1. LaN$_{2}$ (space group C2/c, monoclinic): r2SCAN meta-GGA total magnetic moment per atom 0.00 μB/atom
2. Bi$_{2}$CaBr$_{2}$ (space group R-3m, rhombohedral): a learned potential, harmonic, on a structure that the potential relaxed and DFT didn't minimum optical mode frequency at Γ from a machine-learning force field (MLFF, imaginary modes negative) 18 cm-1, MLIP highest zone-center phonon frequency without the non-analytical correction 230 cm-1, lowest phonon frequency at cell-doubling wavevectors from a machine-learning potential (negative if imaginary) 10 cm-1, wavenumber of the largest imaginary mode from a machine-learned force field (written as negative, 0 if absent) 0 cm-1, maximum phonon frequency (machine-learning potential) 247 cm-1, ⟨ω$_{ph}$⟩ (ML potential) 104 cm-1
3. Ag$_{2}$Ca$_{3}$NaO$_{6}$ (space group Cm, monoclinic): r2SCAN+rVV10, from the optical spectrum free-carrier plasma frequency ω$_{p}$ 3.10 eV
4. MgCaGe (space group P4/nmm, tetragonal): DD-RSH-CAM with spin-orbit coupling calculated E$_{g}$^dir − E$_{g}$ (DD-RSH-CAM) 0.08 eV